Simulation summary

Task: estimate the HSE06 result for AlTlS2 in C2/c.
Answer: theoretical band-gap energy 2.16 eV

Q: What does HSE06, with the vacuum from r2SCAN+rVV10 give for the (001) surface of tetragonal BiOBr in P4/nmm?
A: The IP (HSE06) is 7.57 eV and the E_vac − E_CBM (HSE06, most stable face) is 4.56 eV.
As measured, BiOBr (P4/nmm) has an ionisation energy of 5.94 eV (as-prepared powder, UPS).

Q: What does r2SCAN+U, scaled to measurement give for AlMgLaS4 in Ama2?
A: The photoluminescence (PL) emission energy of divalent manganese from r2SCAN with a Hubbard U correction is 1.80 eV.

Q: What does r2SCAN give for SbOCl in P21/c?
A: The net magnetization is 0.00 Bohr magnetons per atom.